Q: What does PBEsol give for Mg6TeS5 [Pm]?
A: The static permittivity is 7.2.

Q: What does HSE06+D3 give for MgSc2Te4 [R-3m]?
A: The theoretical smallest direct gap is 2.373 eV.

Q: What does PET-OMat-S (machine-learned potential) give for CoMn7 [Fm-3m]?
A: The bulk modulus is 127 GPa.

Task: estimate the PBEsol result for Pb4MgS5 [R-3m].
Answer: volume 24.1 Å³/atom